compound & symmetry & system & theory & result \\
\hline
Ga2Al2NP3 & P3m1 & - & r2SCAN & cell volume per atom 17.7 Å^3/atom \\
CoRu2Pd3 & R32 & - & HSE06 & net magnetic moment μ 1.30 μB/atom \\
Ti5WMn4 & P4/mmm & at 4 GPa & r2SCAN+SOC & mean density of states in a window of roughly ±0.2 eV centred on E_F 1.067 states/eV per atom \\
Cd3Hg3Se5Te & P3m1 & - & MACE-MPA-0 (machine-learned potential) & elastic stiffness c44 11.66 GPa; Voigt-Reuss-Hill Poisson ratio ν_VRH 0.345; longitudinal acoustic velocity (polycrystalline average) 2.964 km s⁻¹; polycrystalline shear wave velocity 1.441 km s⁻¹; elastic Debye temperature θ_D 152.3 K \\